Simulation summary

Calculations on an isolated pair of neutral V and Co atoms (lowest electronic state found, spin-unrestricted) with scalar-relativistic CCSD(T) (remark: unlike r2SCAN's) yield a net unpaired electron count at an internuclear distance of 1.8 Å of 0.00.
With r²SCAN-D4/SMD//B3LYP-D4, we obtain for aqueous-phase Si–N bond breaking by HF in silicon nitride modeled by the Si(NHSiH3)2(NH2)-NH2 cluster (3 additional explicit H₂O, etchant at 1 mol L⁻¹, alternative pathway (associative) rather than the lowest found) (remark: this method missed its lab check; ωB97M-V's Si-N barriers are far below those from measured etch rates) a Gibbs free energy barrier at 25 °C (largest rise from the reactants or any preceding minimum) of 24.4 kJ/mol.
With RPBE//rev-vdW-DF2, we obtain for SiI* dissociation to I* and Si* on the Mo(321) surface (remark: not checked against measurements) a reaction energy with each species adsorbed separately of -1.92 eV.
Calculations on polar orthorhombic (Pca21) Hf0.5Zr0.5O2 (stress-free, one quasi-random Hf16Zr16O64 cell, single domain, axis 1 the long one and 3 along the polarization as counted from fluorite) with r²SCAN+rVV10 (remark: not checked against measurements) yield an e33 of -1.52 C m⁻², an e31 of -1.60 C m⁻², an e32 of -1.65 C m⁻², an e15 of -0.24 C m⁻² and an e24 of 0.68 C m⁻².